Computed values

Calculations on the etch step (*O)3Si(OH) + HCl(g) → (*O)3SiCl + H2O(g) (HCl replacing OH) on a-SiO2 with a free-OH surface coverage of 1.4 groups/nm² (reaction site: Si, initial bonds to O: 1.62, 1.63, 1.65 and 1.66 Å, bond broken: 1.62 Å, cell area: 1.45 nm²) with HSE06-D3(BJ)//r²SCAN+rVV10 with a CCSD(T) cluster correction (remark: not checked against measurements; one patch of a glass that a learned potential made; one site of one small amorphous model; the surface is metastable, as it has a lower form) yield an initial-state adsorption energy Ead (negative for binding) of -0.35 eV, a net energy change from isolated reactants to isolated products of 0.15 eV, a reaction energy before product desorption (relative to isolated reactants) of 0.13 eV and an E_des of the gaseous product of 0.02 eV.

Calculations on the reaction Ge2H6(g) → Ge2H5* + H* (dissociative adsorption) at neighbouring atoms of two dimers in one row (bare Si and bare Si) on clean Si(001)-2×1 (2.36 nm² cell) with RPBE//r²SCAN+rVV10 (remark: not checked against measurements) yield a pre-reaction adsorption energy, negative when bound of 0.07 eV and a reaction energy relative to the separated reactants of -1.61 eV.